First-principles data

We ran PBEsol + transition-state theory with r2SCAN vibrations on CaSi2 in R-3m (0.2 at.% excess Ca) (remark: the same calculation in r2SCAN missed its lab check on diffusion in compounds; a lower path may exist) and found that its Arrhenius activation energy at 300 °C of the net-transport (not tracer) diffusivity of Ca (in the basal plane) is 2.44 eV, its log10 of the net-transport (not tracer) diffusivity of Ca in cm²/s at 100 °C (in the basal plane) is -35.5, its log10 of the net-transport (not tracer) diffusivity of Ca in cm²/s at 300 °C (in the basal plane) is -24.1 and its log10 of the net-transport (not tracer) diffusivity of Ca in cm²/s at 400 °C (in the basal plane) is -20.9.